attack of aqueous HF2⁻, accompanied by NH4⁺, that breaks the Ge–Ge bond of the Ge cluster model Ge(GeH3)(OH)2-GeH3, direct mechanism with no adduct intermediate, 3 additional explicit waters, preformed etchant complex at 1 mol/L by r2SCAN-D4/SMD//B3LYP-D4 (remark: this method missed its lab check; the change with temperature is unreliable; ωB97M-V's barriers for Ge and SiGe are far above those from measured etch rates) → log₁₀(k_TST/s⁻¹) per bond (80 °C, [preassociated etchant] = 1 M) -6.0
a single Cu adatom on Cu(100) with Ru in a quarter of its top layer by DFT (PBEsol) (remark: the same calculation in r2SCAN+rVV10 missed its lab check on metal adatoms; the added element's arrangement is assumed) → adsorption energy relative to the free atom (negative = bound) -3.644 eV
Si0.5Ge0.5(100)-(2×1), with one H on each dimer atom, surface Si atom (bonded to H, Si and Ge, and to C of the adsorbate; level with the adsorbate-free surface's top heavy atom) beside reacted hexafluorobutadiene (inserted into a surface Ge-Si bond), coverage 0.82 per nm² by HSE06 ΔSCF on r2SCAN+rVV10 geometries (remark: its lab check passed, but had no case like this; one random arrangement of the alloy; other products may be lower) → Si 2p3/2 XPS binding energy referred to the vacuum level of the surface before adsorption and calibrated to a single measured peak 104.59 eV, Si 2p3/2 binding energy shift relative to the substrate peak 0.59 eV
IrCuAl2 (Cmme), r2SCAN structure, axes a < c < b by LAK + Boltzmann transport with a constant mean free path (remark: the same calculation in r2SCAN missed its lab check; a component's sign depends on the scattering that is assumed; so anisotropic that a polycrystal's value can lie far from the mean) → ordinary RH at 295 K (H ∥ a, low-field limit, negative if electron-like) 17.7 ×10⁻¹⁰ m³/C, normal Hall coefficient at 295 K (low field along b, negative for n-type conduction) 10.9 ×10⁻¹⁰ m³/C, normal Hall coefficient at 295 K in a weak magnetic field parallel to c (negative for n-type conduction) -25.2 ×10⁻¹⁰ m³/C, direction-averaged ordinary low-field Hall coefficient RH at 295 K (negative for electrons) 1.14 ×10⁻¹⁰ m³/C
gas-phase dissociative ionization e⁻ + AlH(iPr) → Al(iPr) + H⁺ + 2 e⁻ by r2SCAN-D4//ωB97X-D3(BJ) (remark: not checked against measurements) → Eth (thermochemical, 0 K) 15.85 eV
amorphous InGaZnO4 of low density (5.24 g/cm³), Zn atom (bonded to 4 O; 2.97 Å from the defect) at an O vacancy holding two H (charge +2; as one H on metal and a hydroxyl; the missing O was bonded to 2 In and 1 Ga; nearest metals Ga at 1.8 Å, In at 2.3 Å, In at 2.4 Å, Ga at 3.2 Å and In at 3.4 Å) by LAK on r2SCAN geometries (remark: such values missed their lab check; a learned potential made the glass) → electric quadrupole interaction constant C_Q(⁶⁷Zn) 20.0 MHz
gas-phase protolysis Ni(tmeda)Cl2 + N2H4 → Ni(NH2NH)(tmeda)Cl + HCl, tmeda: tetramethylethylenediamine by ωB97X-D3(BJ) (remark: a ground state's spin is unsure) → molar reaction entropy ΔrS at T = 298 K and p = 1 bar -20.3 J/(mol K), change in zero-point energy on reaction -15.7 kJ mol⁻¹
loss of one H atom from adsorbed CH3CH2OH to the Mo(110) surface, leaving CH3CH2O* and H*, at a fluorine precoverage of 10.7 atoms per nm², slab cell with a surface area of 1.12 nm² by harmonic transition-state theory on r2SCAN+rVV10//rev-vdW-DF2 (remark: the same calculation in rev-vdW-DF2 missed its lab check on clean surfaces' barriers; the layer has a lower arrangement that the search missed; the barrier may be too high, as the path starts above the reactants' lowest state; any barrier to entering the layer is left out) → log10 of the unblocked reaction probability per gas-surface encounter at 300 °C (no blocking by the layer) 0.0
free-standing Hf0.5Zr0.5O2 slab (parent phase: monoclinic P21/c, orientation: (110), cation layers: 8), clean (1×2) slab, Hf planes alternating with Zr planes by LDA on r2SCAN+rVV10 geometries (remark: not checked against measurements) → E_surf (mean of both faces) 1.64 J/m², relative energy with the bulk monoclinic (P21/c) phase set to zero 488.3 meV per cation, relative energy of the parent bulk polymorph, referenced to bulk monoclinic P21/c 0.3 meV per cation, unsigned vacuum potential jump ΔV_vac between opposite faces 0.02 eV
sinoite (disilicon dinitride oxide), pair made of B substituting for Si and an O monovacancy, charge 0, spin 1/2, about C1 symmetry, nucleus: Si with 3 N at 1.73 to 1.74 Å, with the most spin by r2SCAN on HSE06 geometries (remark: the isotropic part lacks core polarization) → isotropic ²⁹Si hyperfine parameter A_iso -886 MHz, ²⁹Si anisotropic hyperfine parameter b (with A∥ = a + 2b) -56.9 MHz
Sc + Os system (two neutral atoms in free space), state: lowest found, energy reference: free atoms by scalar-relativistic PBE0 (remark: not checked against measurements; lacks spin-orbit coupling, which matters here) → energy relative to the separated atoms at R = 1.6 Å 0.806 eV, energy relative to the separated atoms at R = 1.8 Å -2.516 eV, energy relative to the separated atoms at R = 2 Å -3.634 eV
gas-phase DEA reaction SO2Cl + e⁻ → SOCl + O⁻ by B2GP-PLYP-D3(BJ)//ωB97X-D3(BJ) (remark: not checked against measurements) → Eth (thermochemical, 0 K) 2.17 eV
2H-WS2 (P63/mmc), Zr on W's site by DD-RSH-CAM → nearest-neighbour Zr–S distance, charge state 0 2.48 Å, off-centre displacement of the Zr atom at charge 0 0.01 Å, nearest-neighbour Zr–S distance, charge state -2 2.49 Å, off-centre displacement of the Zr atom at charge -2 0.00 Å
outward diffusion of H at the Ru/Si-terminated CsCl-type RuSi(110) surface, absorbed H (up to 2.15 Å deep) to adsorbed, each in its lowest-energy site, 1.4 atoms/nm², over-barrier hopping only by rev-vdW-DF2 + harmonic transition-state theory (remark: not checked against measurements) → log₁₀(k/s⁻¹) at 200 °C 12.7, log₁₀(k/s⁻¹) at 300 °C 12.8, log₁₀(k/s⁻¹) at 400 °C 12.9
product complex of the gas-phase ligand exchange Al(CH3CH(CH3)O)(CH3)2 + SiH2Cl2 → Al(CH3CH(CH3)O)(CH3)Cl + SiH2ClCH3, singlet state by ωB97X-D3(BJ) → length of the Al–C bond that is cleaved in the reaction 3.81 Å, bond order (Mayer) of the Al–C bond broken on going from reactants to products 0.00, length of the Si–Cl bond that is cleaved in the reaction 4.39 Å, bond order (Mayer) of the Si–Cl bond broken on going from reactants to products 0.00, Al–Cl distance (bond formed in the reaction) 2.13 Å, Al–Cl Mayer BO (bond made in the reaction) 1.10
a-SiO2 slab with 4.1 surface OH per nm², tris(acetylacetonato)ruthenium adsorbed on a full inhibitor layer of (dimethylamino)trimethylsilane (bound by SiMe3(NMe2) + H* → SiC3H9* + C2H7N; 2.8 per nm²), in-plane cell area 1.45 nm² by transition-state theory on optB88-vdW//r2SCAN+rVV10 (remark: not checked against measurements; crowded by its periodic images; one patch of a glass that a learned potential made; the slab has a lower form; with estimated vibrations) → kB T² d ln k_des/dT for molecular desorption at 250 °C 1.12 eV, lg(k_des/s⁻¹), molecular desorption, T = 150 °C 5.9, lg(k_des/s⁻¹), molecular desorption, T = 250 °C 8.5, lg(k_des/s⁻¹), molecular desorption, T = 350 °C 10.2